Computed values

NbW3S8 (P-6m2) | PBE+D3(BJ) | formation energy per atom: -0.99 eV/atom
Nb3Zr2C2N3 (#8), uniaxially strained by +1.5% along [100] | DFT-PBEsol | maximum first-shell bond length around carbon: 2.279 Å | mean ε_trans: -0.417 %
Bi2LaO4Cl (#123), strained +0.75% in shear between [110] and [001] | DFT-PBEsol | lowest zone-centre optic mode frequency (negative when imaginary): 51.04 1/cm
Al3Ga2InN6 (#156) | HSE06@PBE | computed lowest direct bandgap: 2.193 eV
Hf4CN3 (#65), +1% (001) biaxial strain, out-of-plane dimension fixed | DFT-PBE | DOS within ~0.2 eV of E_F: 0.278 states/eV per atom | ΔE vs. the undeformed cell: 4.512 meV/atom | average in-plane stress (σ_xx + σ_yy)/2 (tensile > 0): 5.872 GPa
NbMoS3Se (P3m1), at 1.5 GPa | GFN1-xTB (tight binding) | atomic volume: 16.8 Å3/atom
PtNbS4 (#10) | DFT (LDA) | formation energy per atom: -0.87 eV/atom
Sn2S3Se (P3m1), -1% biaxial strain in the (0001) plane | PBEsol+D3(BJ) | ΔE vs. the undeformed cell: 2.319 meV/atom | average in-plane stress (σ_xx + σ_yy)/2 (tensile > 0): -1.597 GPa
RuHfSr2O6 (#123), under 5 GPa pressure | DFT-PBEsol | DOS within ~0.2 eV of E_F: 0.415 states/eV per atom | spin polarization P close to the Fermi level: 6.55 % | largest single-site spin moment (m_max): 0.166 Bohr magnetons
ordered Ge0.5Si0.5O2 (#65), under 8 GPa pressure | DFT-PBE | harmonic mean of the directional hole effective masses: 1.276 m0
ordered ZnSe0.5Te0.5 (#156) | rSCAN | computed band gap E_g: 1.04 eV; vs lab value: ZnSe0.5Te0.5 (alloy, F-43m): band gap 2.3 eV
PdPtSi2 (#11) | RPBE (remark: doubtful: it includes the strain energy of another functional's geometry) | formation energy per atom: -0.57 eV/atom